Computed values

Sr2H3Cl (space group P-3m1)
functional: r²SCAN
Cl quadrupolar coupling constant CQ (absolute value): 0.213 MHz
highest pure quadrupole resonance frequency of chlorine: 0.106 MHz

Sr2InGe2 (space group P4/mbm)
functional: r²SCAN
In quadrupolar coupling constant CQ (absolute value): 144 MHz
highest pure quadrupole resonance frequency of indium: 24.0 MHz
Vzz(Ge): -15.5 ×10²¹ V/m²
Ge quadrupolar asymmetry parameter ηQ: 0.33
Ge quadrupolar coupling constant CQ (absolute value): 73.6 MHz
highest pure quadrupole resonance frequency of germanium: 12.2 MHz

Ba3MgIn (space group Cmcm)
functional: r²SCAN
In quadrupolar coupling constant CQ (absolute value): 17.8 MHz
highest pure quadrupole resonance frequency of indium: 2.91 MHz

ScMgGa3 (space group Cmcm)
functional: r²SCAN
Mg quadrupolar coupling constant CQ (absolute value): 2.34 MHz
highest pure quadrupole resonance frequency of magnesium: 0.651 MHz